{"formula": "Y2PbSi", "sg": "Amm2", "xc": "MACE-MPA-0 (machine-learned potential)", "remark": "without LO-TO splitting", "highest-frequency Γ mode without LO–TO splitting [cm⁻¹]": 229}
{"formula": "NpFe₂Si₂", "sg": "#139", "xc": "PBEsol", "remark": "without LO-TO splitting", "highest-frequency Γ mode without LO–TO splitting [cm⁻¹]": 431}
{"formula": "Ni₂Au", "sg": "#164", "xc": "PBEsol", "remark": "without LO-TO splitting", "highest-frequency Γ mode without LO–TO splitting [cm⁻¹]": 267}
{"formula": "Ir₈Li₃ZnGe₄", "sg": "#139", "xc": "MACE-MPA-0 (machine-learned potential)", "remark": "without LO-TO splitting", "highest-frequency Γ mode without LO–TO splitting [cm⁻¹]": 448}
{"formula": "BaBiAlS₄", "sg": "#12", "xc": "PET-OMAD-S (machine-learned potential)", "remark": "without LO-TO splitting", "highest-frequency Γ mode without LO–TO splitting [cm⁻¹]": 510}
{"formula": "Ti₅W₄Ir", "sg": "#123", "xc": "PET-OMAD-S (machine-learned potential)", "remark": "without LO-TO splitting", "highest-frequency Γ mode without LO–TO splitting [cm⁻¹]": 303}
{"formula": "Lu₄InGaN₂", "sg": "#187", "xc": "PBEsol", "remark": "without LO-TO splitting", "highest-frequency Γ mode without LO–TO splitting [cm⁻¹]": 412}
{"formula": "Hf₂GaC", "sg": "#160", "xc": "PET-OMAD-S (machine-learned potential)", "remark": "without LO-TO splitting", "highest-frequency Γ mode without LO–TO splitting [cm⁻¹]": 598}
{"formula": "Si₂HCl₅", "sg": "#14", "xc": "r2SCAN+D3(BJ)", "remark": "without LO-TO splitting", "highest-frequency Γ mode without LO–TO splitting [cm⁻¹]": 2278}
{"formula": "LiNaTa₂O₆", "sg": "#38", "xc": "SevenNet-0 (machine-learned potential)", "remark": "without LO-TO splitting", "highest-frequency Γ mode without LO–TO splitting [cm⁻¹]": 869}
{"formula": "MgZn₂F₆", "sg": "#162", "xc": "PBEsol", "remark": "without LO-TO splitting", "highest-frequency Γ mode without LO–TO splitting [cm⁻¹]": 469}
{"formula": "YInOS₂", "sg": "#129", "xc": "PBEsol", "remark": "without LO-TO splitting", "highest-frequency Γ mode without LO–TO splitting [cm⁻¹]": 526}
{"formula": "SrCaHf₂O₆", "sg": "#121", "xc": "MACE-MPA-0 (machine-learned potential)", "remark": "without LO-TO splitting", "highest-frequency Γ mode without LO–TO splitting [cm⁻¹]": 799}
{"formula": "Ba₃HfZr₂Sb₆", "sg": "#12", "xc": "PBEsol", "remark": "without LO-TO splitting", "highest-frequency Γ mode without LO–TO splitting [cm⁻¹]": 170}
{"formula": "Ti₆Co₅Ir", "sg": "#71", "xc": "MACE-MPA-0 (machine-learned potential)", "remark": "without LO-TO splitting", "highest-frequency Γ mode without LO–TO splitting [cm⁻¹]": 296}
{"formula": "Sc₄SnC₂Se", "sg": "#187", "xc": "PET-OMat-S (machine-learned potential)", "remark": "without LO-TO splitting", "highest-frequency Γ mode without LO–TO splitting [cm⁻¹]": 537}
{"formula": "YAuOS", "sg": "#67", "xc": "SevenNet-0 (machine-learned potential)", "remark": "without LO-TO splitting", "highest-frequency Γ mode without LO–TO splitting [cm⁻¹]": 476}
{"formula": "NiPtCuAl₅", "sg": "#99", "xc": "PET-OMat-S (machine-learned potential)", "remark": "without LO-TO splitting", "highest-frequency Γ mode without LO–TO splitting [cm⁻¹]": 331}
{"formula": "lead bromochloride", "sg": "#65", "case": "on the lattice of CaBrCl", "xc": "r2SCAN", "remark": "without LO-TO splitting", "highest-frequency Γ mode without LO–TO splitting [cm⁻¹]": 289}
{"formula": "Sn2MnReO6", "sg": "Fm-3m", "xc": "CHGNet 0.3.0 (machine-learned potential)", "remark": "without LO-TO splitting", "highest-frequency Γ mode without LO–TO splitting [cm⁻¹]": 750}
{"formula": "arsenic triselenide", "case": "freestanding sheet, +2.4% biaxial strain in its plane", "xc": "r2SCAN", "remark": "without LO-TO splitting", "highest-frequency Γ mode without LO–TO splitting [cm⁻¹]": 261}
{"formula": "HfNbS₄", "sg": "#164", "xc": "rVV10", "remark": "without LO-TO splitting", "highest-frequency Γ mode without LO–TO splitting [cm⁻¹]": 359}
{"formula": "MoNbRu₄Co₂", "sg": "#25", "xc": "SevenNet-0 (machine-learned potential)", "remark": "without LO-TO splitting", "highest-frequency Γ mode without LO–TO splitting [cm⁻¹]": 198}
{"formula": "FeCoSn", "sg": "#156", "xc": "PET-OMat-S (machine-learned potential)", "remark": "without LO-TO splitting", "highest-frequency Γ mode without LO–TO splitting [cm⁻¹]": 246}